HSE06 (relaxed in HSE06) run on N on O's site in amorphous InGaZnO4 of low density (4.75 g/cm³), at an O site originally bonded to Ga at 1.82 Å, In at 2.06 Å, In at 2.11 Å (remark: a learned potential made the glass; not checked against measurements, and a related check on crystals missed; one site in one model) finished: reaction energy of filling the O vacancy (negative if favourable) (from ½N2, charge 0 when empty and -1 when filled, Fermi level at the conduction band minimum) = 1.02 eV, reaction energy of filling the O vacancy (negative if favourable) (from ½N2, charge +2 when empty and -1 when filled, Fermi level at the conduction band minimum) = 0.41 eV
RPBE//rev-vdW-DF2 run on Ta(CH₃C(CH₂)CH₃)(CH₃)₃Cl(ad) → Ta(CH₃)₃Cl(ad) + CH₃C(CH₂)CH₃(ad) on Al₃Ta(110) (Al-terminated) finished: activation barrier from the adsorbed reactant = 0.21 eV
r2SCAN run on Al₃Ni₂ [No. 164], Oᵢ defect, in 1 bar H₂O + 1 bar H₂, provided no compound precipitates (remark: not checked against measurements; beyond the dilute limit, so only a formal value) finished: log10 of the solubility in O atoms per host atom (100 °C) = 2.2, log10 of the solubility in O atoms per host atom (400 °C) = 0.6, log10 of the solubility in O atoms per host atom (800 °C) = 0.0
scalar-relativistic MP2 run on isolated Cl⁰–Ag⁰ atom pair, b = 0 trajectory on the lowest electronic state found, as a function of relative translational energy (remark: not checked against measurements) finished: distance of closest approach (at 1 eV) = 1.714 Å, distance of closest approach (at 3 eV) = 1.643 Å, distance of closest approach (at 10 eV) = 1.489 Å, distance of closest approach (at 30 eV) = 1.279 Å, distance of closest approach (at 100 eV) = 1.019 Å, distance of closest approach (at 300 eV) = 0.800 Å
ωB97X-D3(BJ) run on transition structure for gas-phase silyl-group transfer between Si(CH₃)₄ and SiH₄ to form CH₃Si(CH₃)₂SiH₃ and CH₄, on the S = 0 spin surface finished: H-C distance (forming bond) = 1.29 Å, H-C Mayer bond order (forming bond) = 0.46
HSE06-D3(BJ)//r2SCAN+rVV10 run on Ge(100)-(2×1), with one OH and one H on each dimer, and every OH on the same side of the row, reaction O-H* + ZrCl4 → O-ZrCl3* + HCl (first ligand exchange), 1.28 nm² cell (remark: r2SCAN+rVV10 missed its lab check on barriers) finished: activation barrier (from the adsorbed state) = 0.89 eV, transition-state energy (relative to the separated reactants) = -0.85 eV, reverse barrier (from the adsorbed products) = 0.10 eV, overall barrier (largest rise from any state to a later one, desorption included) = 0.91 eV
detailed balance with unit sticking on rev-vdW-DF2 run on ZnF₂(ads) on Ru(0001) (remark: this method missed its lab check on binding energies) finished: log10 of the desorption rate constant in s⁻¹ (200 °C) = -3.3, log10 of the desorption rate constant in s⁻¹ (300 °C) = -0.1, log10 of the desorption rate constant in s⁻¹ (400 °C) = 2.2
PBEsol on r2SCAN geometries run on (0001) face of graphite, one impact of a neutral 5 eV Ar atom, θ_i = 60° from the normal, impact parameters b_1 = 1.79 Å and b_2 = 1.37 Å (both top-layer C), T_s = 0 K, at F_max on the projectile (remark: not checked against measurements; one trajectory, not a mean) finished: potential energy (relative to the slab at rest and the projectile far away) = 0.93 eV